DFT results

Calculations on gaseous Cr(CO)2 (name: dicarbonylchromium) with PBE0-D3(BJ)//ωB97X-D3(BJ) (remark: not checked against measurements; lacks the spin-orbit correction) yield an EA_v of 0.75 eV.

Calculations on gaseous BiI (name: bismuth monoiodide) with PBE0-D3(BJ)//ωB97X-D3(BJ) (remark: not checked against measurements; probably a little low, as the bonds to iodine come out too short) yield an EA_v of 1.53 eV.

Calculations on gaseous TiI (name: titanium monoiodide) with B2GP-PLYP-D3(BJ)//ωB97X-D3(BJ) (remark: not checked against measurements; probably a little low, as the bonds to iodine come out too short) yield an EA_v of 1.16 eV and a vertical detachment energy of the anion of 1.30 eV.

Calculations on gaseous Cu(thd) (name: (2,2,6,6-tetramethyl-3,5-heptanedionato)copper) with ωB97M-V//ωB97X-D3(BJ) (remark: not checked against measurements) yield an EA_v of 0.06 eV, an adiabatic electron affinity of 0.41 eV and a vertical detachment energy of the anion of 0.83 eV.

Calculations on gaseous FeBr2(CO) (name: dibromo(carbonyl)iron) with CCSD(T)//ωB97X-D3(BJ) (remark: not checked against measurements; spin-contaminated) yield an EA_v of 1.58 eV, an adiabatic electron affinity of 2.59 eV and a vertical detachment energy of the anion of 3.17 eV.

With B2GP-PLYP-D3(BJ)//ωB97X-D3(BJ), we obtain for gaseous MoCl2I (name: dichloroiodomolybdenum) (remark: not checked against measurements; probably a little low, as the bonds to iodine come out too short) an EA_v of 1.91 eV and a vertical detachment energy of the anion of 3.03 eV.

With B2GP-PLYP-D3(BJ)//ωB97X-D3(BJ), we obtain for gaseous GeH2I2 (name: diiodogermane) (remark: not checked against measurements; probably a little low, as the bonds to iodine come out too short) an EA_v of 0.31 eV and a vertical detachment energy of the anion of 2.68 eV.

With B2GP-PLYP-D3(BJ)//ωB97X-D3(BJ), we obtain for gaseous ReI5 (name: rhenium pentaiodide) (remark: not checked against measurements; probably a little low, as the bonds to iodine come out too short) an EA_v of 2.88 eV.

Calculations on gaseous RuOI2 (name: diiodooxoruthenium) with B2GP-PLYP-D3(BJ)//ωB97X-D3(BJ) (remark: not checked against measurements; a ground state's spin is unsure; probably a little low, as the bonds to iodine come out too short) yield an EA_v of 2.49 eV.

With B2GP-PLYP-D3(BJ)//ωB97X-D3(BJ), we obtain for gaseous NiHF (name: fluorohydridonickel) (remark: not checked against measurements; spin-contaminated) an EA_v of 1.70 eV and an adiabatic electron affinity of 2.17 eV.

With CCSD(T)//ωB97X-D3(BJ), we obtain for gaseous CoI(CO)2 (name: dicarbonyliodocobalt) (remark: not checked against measurements; probably a little low, as the bonds to iodine come out too short) an EA_v of 1.56 eV and a vertical detachment energy of the anion of 2.25 eV.

With B2GP-PLYP-D3(BJ)//ωB97X-D3(BJ), we obtain for gaseous RuCl (name: ruthenium monochloride) (remark: not checked against measurements; includes a large, rough spin-orbit shift; not a one-electron transition, so may not be a spectrum's first strong band) an EA_v of 1.34 eV and a vertical detachment energy of the anion of 1.46 eV.

With B2GP-PLYP-D3(BJ)//ωB97X-D3(BJ), we obtain for gaseous FeO (name: iron monoxide) (remark: not checked against measurements) an EA_v of 1.81 eV and an adiabatic electron affinity of 1.89 eV.

Calculations on gaseous CdI (name: cadmium monoiodide) with CCSD(T)//ωB97X-D3(BJ) (remark: not checked against measurements; probably a little low, as the bonds to iodine come out too short) yield an EA_v of 2.14 eV and a vertical detachment energy of the anion of 2.73 eV.

With B2GP-PLYP-D3(BJ)//ωB97X-D3(BJ), we obtain for gaseous GeHI2 (name: diiodogermyl radical) (remark: not checked against measurements; probably a little low, as the bonds to iodine come out too short) an EA_v of 2.29 eV and a vertical detachment energy of the anion of 3.54 eV.

Calculations on gaseous Zr(NEt2)2 (name: bis(diethylamido)zirconium) with B2GP-PLYP-D3(BJ)//ωB97X-D3(BJ) (remark: not checked against measurements; a ground state's spin is unsure; spin-contaminated) yield an EA_v of 0.11 eV and an adiabatic electron affinity of 0.28 eV.

With B2GP-PLYP-D3(BJ)//ωB97X-D3(BJ), we obtain for gaseous ZrI3 (name: zirconium triiodide) (remark: not checked against measurements; probably a little low, as the bonds to iodine come out too short) an EA_v of 1.33 eV.

With ωB97M-V//ωB97X-D3(BJ), we obtain for gaseous AlF3(CO) (name: carbonyltrifluoroaluminium) (remark: not checked against measurements) an EA_v of 0.11 eV, an adiabatic electron affinity of 1.25 eV and a vertical detachment energy of the anion of 2.49 eV.

With r2SCAN-D4//ωB97X-D3(BJ), we obtain for gaseous InOI (name: iodooxoindium) (remark: not checked against measurements; probably a little low, as the bonds to iodine come out too short) an EA_v of 1.07 eV and a vertical detachment energy of the anion of 3.01 eV.

With r2SCAN-D4//ωB97X-D3(BJ), we obtain for gaseous IrI(CO)2 (name: dicarbonyliodoiridium) (remark: not checked against measurements; probably a little low, as the bonds to iodine come out too short) an EA_v of 1.80 eV and a vertical detachment energy of the anion of 2.66 eV.

With ωB97M-V//ωB97X-D3(BJ), we obtain for gaseous CoBr(CO)3 (name: bromotricarbonylcobalt) (remark: not checked against measurements; the double hybrid and the other functionals disagree; a ground state's spin is unsure) an EA_v of 1.24 eV.

With B2GP-PLYP-D3(BJ)//ωB97X-D3(BJ), we obtain for gaseous InF2I (name: difluoroiodoindium) (remark: not checked against measurements; probably a little low, as the bonds to iodine come out too short) an EA_v of 1.29 eV and a vertical detachment energy of the anion of 3.31 eV.

With B2GP-PLYP-D3(BJ)//ωB97X-D3(BJ), we obtain for gaseous BCl2I (name: dichloroiodoborane) (remark: not checked against measurements) an EA_v of 0.17 eV, an adiabatic electron affinity of 0.77 eV and a vertical detachment energy of the anion of 1.82 eV.

With ωB97M-V//ωB97X-D3(BJ), we obtain for gaseous SeI2 (name: selenium diiodide) (remark: not checked against measurements; probably a little low, as the bonds to iodine come out too short) an EA_v of 1.40 eV.